Task: estimate the rev-vdW-DF2 result for a sheet of Ga2SeS (R3m) (2 layers).
Answer: average electron effective mass 0.18 m₀

Q: What does PBEsol give for a Sn<sub>Mn</sub> center (3-fold site) in cubic Mn<sub>23</sub>C<sub>6</sub> (Fm-3m, #225) (1 out of 23) (remark: doubtful)?
A: The density of states within about 0.4 eV of the Fermi energy is 1.021 states/eV per atom, the spin polarization around the Fermi energy is 3.06 %, the net spin magnetic moment per cell is 9.038 μ_B and the maximum atom-resolved spin moment is 2.300 μ_B.

Task: estimate the r²SCAN result for tetragonal SnZrHf (P4/nmm, #129).
Answer: density of states within about 0.2 eV of the Fermi energy 0.699 states/eV per atom

Q: What does LDA give for a Ni<sub>Ru</sub> center in trigonal Al<sub>3</sub>CoRu<sub>2</sub> (P-3m1, #164) (1 out of 12)?
A: The density of states within about 0.4 eV of the Fermi energy is 0.700 states/eV per atom.

Task: estimate the PBEsol result for a (100)-oriented tetragonal AuPtLaSi<sub>2</sub> surface (P4/nmm, #129) (thickness t = 12.9 Å).
Answer: work function Φ 4.18 eV

Q: What does LAK give for Zr$_{2}$MoRh (Fm$\bar{3}$m) (remark: doubtful)?
A: The density of states within about 0.4 eV of the Fermi energy is 0.786 states/eV per atom.

Q: What does PBEsol give for a neutral vanadium-on-niobium antisite defect (site 2 of 2) in monoclinic NbVO<sub>4</sub> (Cm, #8) (36 atoms per supercell, pure elements as reference)?
A: The defect formation enthalpy ΔH<sub>f</sub> is 0.58 eV.

Q: What does HSE06 give for As substituting for O in cubic antiperovskite Ca3GeO (Pm-3m) (1 in 7) (remark: doubtful: it includes the strain energy of another functional's geometry)?
A: The ΔE<sub>sub</sub> is 6.77 eV.

Q: What does SOGGA give for a (0001)-oriented rhombohedral Al<sub>2</sub>Ga<sub>2</sub>Co<sub>3</sub> surface (R-3m, #166) (thickness t = 19.2 Å)?
A: The surface formation energy is 1.70 J m⁻².

Task: estimate the DD-RSH-CAM result for an Al<sub>Ge</sub> center in tetragonal GeS<sub>2</sub> (germanium disulphide) (I-42d, #122) (x_Al = 25%).
Answer: calculated max. energy gap near E<sub>F</sub> 3.338 eV, calculated energy gap between occupied and unoccupied states 0.000 eV, net spin magnetic moment per cell 1 μ_B and maximum atom-resolved spin moment 0.139 μ_B
As measured, undoped GeS2 (amorphous) has an optical gap of 3.07 eV.

Task: estimate the MS0 result for a (010)-oriented monoclinic InMgCsAs<sub>2</sub> surface (C2/m, #12) (thickness t = 4.4 Å).
Answer: electron affinity (EA) 2.52 eV

Q: What does rSCAN give for a (101)-oriented tetragonal PbBaCl<sub>4</sub> surface (P4/mmm, #123) (thickness t = 12.2 Å) (remark: doubtful: it includes the strain energy of another functional's geometry)?
A: The surface formation energy is 0.19 J m⁻².

Task: estimate the WC result for a Ca<sub>Nb</sub> center in Heusler AlRu<sub>2</sub>Nb (1 out of 8) (remark: doubtful: it includes the strain energy of another functional's geometry).
Answer: ΔE<sub>sub</sub> 2.66 eV

Q: What does optB86b-vdW give for cubic Pd<sub>7</sub>Te (Fm-3m, #225)?
A: The density of states within about 0.4 eV of the Fermi energy is 1.261 states/eV per atom.

Task: estimate the r²SCAN result for orthorhombic SnGa<sub>4</sub>Mg<sub>2</sub>GeN<sub>8</sub> (Amm2, #38).
Answer: energy at which optical absorption first reaches 10 per micrometre 3.392 eV, reflectivity at 589 nm 18.68 %, n at 589 nm 2.509, optical extinction coefficient at a wavelength of 589 nm 0.167, n at 193 nm 2.523 and optical extinction coefficient at a wavelength of 193 nm 1.222

Q: What does r²SCAN+rVV10 give for Ir substituting for Pt (site 5 of 6) in Pt6Pd4Si5 (C2) (1 in 12) (remark: doubtful: it includes the strain energy of another functional's geometry)?
A: The ΔE<sub>sub</sub> is -0.07 eV.